Computed values

Crystal  Symmetry  System  Method  Remark  Result
α-quartz SiO2  -  Hf–C complex (Hf_Si–C_Si), charge +1, C1 symmetry, atom: the defect's C, with 3 O as neighbours  DFT (r2SCAN)  -  maximum eigenvalue of the atom's 3×3 on-site Hessian block (all other atoms frozen) 81.1 eV/Å²; middle eigenvalue of the on-site force-constant matrix with all other atoms held fixed 70.3 eV/Å²; lowest eigenvalue of the single-atom Hessian (all other atoms frozen) 23.1 eV/Å²
GaN  -  N–Si complex (N_i–Si_Ga), charge 0, Cs symmetry, atom: the defect's N, with 1 N, 1 Si and 1 Ga as neighbours  DFT (r2SCAN)  -  maximum eigenvalue of the atom's 3×3 on-site Hessian block (all other atoms frozen) 50.1 eV/Å²; middle eigenvalue of the on-site force-constant matrix with all other atoms held fixed 31.6 eV/Å²; lowest eigenvalue of the single-atom Hessian (all other atoms frozen) 5.07 eV/Å²
β-Si3N4  -  Ti–B complex (Ti_Si–B_Si), charge -1, Cs symmetry, atom: the defect's B, with 4 N as neighbours  DFT (r2SCAN)  -  maximum eigenvalue of the atom's 3×3 on-site Hessian block (all other atoms frozen) 21.7 eV/Å²; middle eigenvalue of the on-site force-constant matrix with all other atoms held fixed 21.5 eV/Å²; lowest eigenvalue of the single-atom Hessian (all other atoms frozen) 15.2 eV/Å²
monoclinic HfO2  -  O-site P, charge -1, at a 3-fold site of O, C1 symmetry, atom: the defect's P, with 4 Hf and 7 O as neighbours  DFT (r2SCAN)  -  maximum eigenvalue of the atom's 3×3 on-site Hessian block (all other atoms frozen) 31.9 eV/Å²; middle eigenvalue of the on-site force-constant matrix with all other atoms held fixed 12.1 eV/Å²; lowest eigenvalue of the single-atom Hessian (all other atoms frozen) 9.25 eV/Å²
Si  -  Sn–N complex (Sn_Si–N_Si), charge -1, Cs but nearly C3v symmetry, atom: the defect's N, with 3 Si as neighbours  DFT (r2SCAN)  -  maximum eigenvalue of the atom's 3×3 on-site Hessian block (all other atoms frozen) 18.9 eV/Å²; middle eigenvalue of the on-site force-constant matrix with all other atoms held fixed 17.9 eV/Å²; lowest eigenvalue of the single-atom Hessian (all other atoms frozen) 3.34 eV/Å²
wurtzite ZnO  P63mc  Si on Zn's site, charge +2, C3v symmetry, atom: the defect's Si, with 4 O as neighbours  DFT (r2SCAN)  -  maximum eigenvalue of the atom's 3×3 on-site Hessian block (all other atoms frozen) 39.3 eV/Å²; middle eigenvalue of the on-site force-constant matrix with all other atoms held fixed 39.2 eV/Å²; lowest eigenvalue of the single-atom Hessian (all other atoms frozen) 38.0 eV/Å²
zircon-type HfSiO4  -  H–Si complex (H_i–Si_Hf), charge -1, C1 symmetry, atom: the defect's H, with 1 Si as neighbours  DFT (r2SCAN)  -  maximum eigenvalue of the atom's 3×3 on-site Hessian block (all other atoms frozen) 26.7 eV/Å²; middle eigenvalue of the on-site force-constant matrix with all other atoms held fixed 2.96 eV/Å²; lowest eigenvalue of the single-atom Hessian (all other atoms frozen) 2.70 eV/Å²; H − D isotopic difference in harmonic zero-point vibrational energy (ZPVE) 79 meV
ZrHfO4  Pc  H–Si complex (H_i–Si_Hf), polar orthorhombic phase, Hf and Zr in alternate (001) planes, charge +1, C1 symmetry, atom: the defect's Si, with 6 O and 1 H as neighbours  DFT (r2SCAN)  the structure may be metastable in r2SCAN  maximum eigenvalue of the atom's 3×3 on-site Hessian block (all other atoms frozen) 27.1 eV/Å²; middle eigenvalue of the on-site force-constant matrix with all other atoms held fixed 22.8 eV/Å²; lowest eigenvalue of the single-atom Hessian (all other atoms frozen) 19.1 eV/Å²
CuAu-I ordered InGaAs2  P-4m2  Si on Ga's site next to interstitial H, In and Ga in alternate (001) planes (the real alloy is mostly random), charge 0, Cs symmetry, atom: the defect's Si, with 1 H and 4 As as neighbours  DFT (r2SCAN)  -  maximum eigenvalue of the atom's 3×3 on-site Hessian block (all other atoms frozen) 14.4 eV/Å²; middle eigenvalue of the on-site force-constant matrix with all other atoms held fixed 12.8 eV/Å²; lowest eigenvalue of the single-atom Hessian (all other atoms frozen) 12.3 eV/Å²
GaAs  -  Ga-site P, charge +1, Td symmetry, atom: the defect's P, with 4 As as neighbours  DFT (r2SCAN)  the cell may be too small  maximum eigenvalue of the atom's 3×3 on-site Hessian block (all other atoms frozen) 8.20 eV/Å²; middle eigenvalue of the on-site force-constant matrix with all other atoms held fixed 8.16 eV/Å²; lowest eigenvalue of the single-atom Hessian (all other atoms frozen) 8.15 eV/Å²
m-ZrO2  -  H–F complex (H_i–F_i), charge +1, C1 symmetry, atom: the defect's H, with 1 O and 1 Zr as neighbours  DFT (r2SCAN)  -  maximum eigenvalue of the atom's 3×3 on-site Hessian block (all other atoms frozen) 44.9 eV/Å²; middle eigenvalue of the on-site force-constant matrix with all other atoms held fixed 2.67 eV/Å²; lowest eigenvalue of the single-atom Hessian (all other atoms frozen) 2.19 eV/Å²; H − D isotopic difference in harmonic zero-point vibrational energy (ZPVE) 90 meV
Ge  -  Si–N complex (Si_Ge–N_Ge), at the measured lattice, charge 0, Cs symmetry, atom: the defect's N, with 1 Si and 2 Ge as neighbours  DFT (r2SCAN)  -  maximum eigenvalue of the atom's 3×3 on-site Hessian block (all other atoms frozen) 18.3 eV/Å²; middle eigenvalue of the on-site force-constant matrix with all other atoms held fixed 11.1 eV/Å²; lowest eigenvalue of the single-atom Hessian (all other atoms frozen) 3.03 eV/Å²
4H-SiC  -  H–O complex (H_i–O_C), 4H polytype, charge -1, C1 symmetry, atom: the defect's O, with 2 Si as neighbours  DFT (r2SCAN)  -  maximum eigenvalue of the atom's 3×3 on-site Hessian block (all other atoms frozen) 46.4 eV/Å²; middle eigenvalue of the on-site force-constant matrix with all other atoms held fixed 7.59 eV/Å²; lowest eigenvalue of the single-atom Hessian (all other atoms frozen) 6.00 eV/Å²
AlN  -  Al-site Si, charge +1, C3v symmetry, atom: the defect's Si, with 4 N as neighbours  DFT (r2SCAN)  -  maximum eigenvalue of the atom's 3×3 on-site Hessian block (all other atoms frozen) 31.6 eV/Å²; middle eigenvalue of the on-site force-constant matrix with all other atoms held fixed 31.6 eV/Å²; lowest eigenvalue of the single-atom Hessian (all other atoms frozen) 29.8 eV/Å²
cubic Y2O3  -  Y-site Si, charge -1, C1 symmetry, atom: the defect's Si, with 3 O and 3 Y as neighbours  DFT (r2SCAN)  -  maximum eigenvalue of the atom's 3×3 on-site Hessian block (all other atoms frozen) 30.7 eV/Å²; middle eigenvalue of the on-site force-constant matrix with all other atoms held fixed 28.2 eV/Å²; lowest eigenvalue of the single-atom Hessian (all other atoms frozen) 21.6 eV/Å²
bixbyite In2O3  Ia-3  vacancy–N complex (V_In–N_O), charge +4, C1 symmetry, atom: the defect's N, with 3 O as neighbours  DFT (r2SCAN)  further local modes may be missing  maximum eigenvalue of the atom's 3×3 on-site Hessian block (all other atoms frozen) 83.5 eV/Å²; middle eigenvalue of the on-site force-constant matrix with all other atoms held fixed 63.1 eV/Å²; lowest eigenvalue of the single-atom Hessian (all other atoms frozen) 23.3 eV/Å²
cubic diamond (C)  -  O–N complex (O_C–N_C), charge +1, C3v symmetry, atom: the defect's N, with 3 C as neighbours  DFT (r2SCAN)  -  maximum eigenvalue of the atom's 3×3 on-site Hessian block (all other atoms frozen) 49.5 eV/Å²; middle eigenvalue of the on-site force-constant matrix with all other atoms held fixed 47.8 eV/Å²; lowest eigenvalue of the single-atom Hessian (all other atoms frozen) 31.4 eV/Å²
sapphire (Al2O3)  -  N–C complex (N_O–C_O), charge -1, C1 symmetry, atom: the defect's N, with 3 Al and 1 C as neighbours  DFT (r2SCAN)  -  maximum eigenvalue of the atom's 3×3 on-site Hessian block (all other atoms frozen) 31.5 eV/Å²; middle eigenvalue of the on-site force-constant matrix with all other atoms held fixed 23.9 eV/Å²; lowest eigenvalue of the single-atom Hessian (all other atoms frozen) 7.90 eV/Å²
beta-Ga2O3  C2/m  vacancy–C complex (V_O–C_O), charge +2, at a 3-fold site of O and a 4-fold site of O, C1 symmetry, atom: the defect's C, with 1 O and 3 Ga as neighbours  DFT (r2SCAN)  the structure may be metastable in r2SCAN  maximum eigenvalue of the atom's 3×3 on-site Hessian block (all other atoms frozen) 27.5 eV/Å²; middle eigenvalue of the on-site force-constant matrix with all other atoms held fixed 20.1 eV/Å²; lowest eigenvalue of the single-atom Hessian (all other atoms frozen) 15.0 eV/Å²
cubic BN  -  S–C complex (S_N–C_N), charge +1, Cs symmetry, atom: the defect's C, with 4 B as neighbours  DFT (r2SCAN)  -  maximum eigenvalue of the atom's 3×3 on-site Hessian block (all other atoms frozen) 41.9 eV/Å²; middle eigenvalue of the on-site force-constant matrix with all other atoms held fixed 37.9 eV/Å²; lowest eigenvalue of the single-atom Hessian (all other atoms frozen) 23.9 eV/Å²
hexagonal La2O3  P-3m1  N–Ge complex (N_O–Ge_La), charge +2, at a 4-fold site of O, C1 symmetry, atom: the defect's N, with 1 O, 1 Ge and 3 La as neighbours  DFT (r2SCAN)  further local modes may be missing  maximum eigenvalue of the atom's 3×3 on-site Hessian block (all other atoms frozen) 24.8 eV/Å²; middle eigenvalue of the on-site force-constant matrix with all other atoms held fixed 15.2 eV/Å²; lowest eigenvalue of the single-atom Hessian (all other atoms frozen) 3.96 eV/Å²